## an interstitial O2 molecule in amorphous InGaZnO4 of low density (5.24 g/cm³), mean over sites beside voids
HISS results
remark: a learned potential made the glass; not checked against measurements, and a related check on crystals missed
E_CBM - E(0/-2): 0.73 eV
E_CBM - E(0/-1): 0.73 eV
E_CBM - E(-1/-2): 0.71 eV

## interstitial O in amorphous In-Zn oxide (In:Zn = 1:2), at a site where it rests at charge 0 as a peroxide ion, with O bonded to Zn at 1.95 Å, Zn at 2.30 Å, In at 2.31 Å, and O bonded to Zn at 1.93 Å, Zn at 2.11 Å, Zn at 2.41 Å
DD-PBE0 results
remark: a learned potential made the glass; not checked against measurements, and a related check on crystals missed; one site in one model
E_CBM - E(0/-2): 0.85 eV
E(0/-2) - E_VBM: 1.86 eV

## substitutional N at the O site in a-InGaZnO with In:Ga:Zn = 5:1:6, O site originally coordinated by Ga (1.84 Å) and two In (2.06 and 2.16 Å)
r²SCAN results
remark: a learned potential made the glass; not checked against measurements, and a related check on crystals missed; a single hole may be bound too weakly; one site in one model
E_CBM - E(+1/0): 1.01 eV
E_CBM - E(0/-1): 0.37 eV
E(+1/0) - E_VBM: 0.12 eV
E(0/-1) - E_VBM: 0.76 eV

## an O vacancy in amorphous In-Ga-Zn oxide (In:Ga:Zn = 1:3:2), 168-atom sample no. 4
HSE06 results
remark: a learned potential made the glass; not checked against measurements; the RPA puts such levels lower in energy; corrected for the glass's own relaxation
(+2/0) charge transition level below the conduction band minimum, between the most stable site of each charge state: 0.13 eV

## intact O2 molecule in the interstitial space of amorphous In–Ga–Zn oxide (In/Ga/Zn = 1/3/6), site bordering a void, geometry at charge 0: spin-triplet O2, both O atoms without metal bonds
HISS results
remark: a learned potential made the glass; not checked against measurements, and a related check on crystals missed; one site in one model; includes a lasting rearrangement of the glass
E_CBM - E(0/-2): 1.20 eV
E_CBM - E(0/-1): 1.31 eV
E_CBM - E(-1/-2): 1.10 eV

## molecular O2 at an interstitial site in a-Ga-Zn-O (Ga:Zn atomic ratio 1:5), at a site beside a void where it rests at charge 0 as a triplet O2 molecule, with O bonded to Zn at 2.44 Å, and O bonded to Zn at 2.40 Å
DD-PBE0 results
remark: a learned potential made the glass; not checked against measurements, and a related check on crystals missed; one site in one model
E_CBM - E(0/-2): 1.45 eV
E_CBM - E(0/-1): 1.52 eV
E_CBM - E(-1/-2): 1.38 eV

## interstitial H in a non-crystalline In-Ga-Zn mixed oxide (In:Ga:Zn = 2:2:1 by moles of metal), N = 168 atoms, sample 1
HSE06 results
remark: a learned potential made the glass; not checked against measurements; the RPA puts such levels lower in energy
(+1/-1) transition level below the conduction band minimum (most stable site for each charge state, hydride only for charge -1): -0.97 eV
(+1/-1) charge transition level below the conduction band minimum, between the most stable site of each charge state: -0.79 eV

## Ge_B in free-standing monolayer h-BN
r2SCAN+rVV10+SOC results
remark: the conduction band edge is a weakly bound state; such values missed their lab check
E_CBM - E(+1/0): 4.94 eV
E_CBM - E(0/-1): 2.44 eV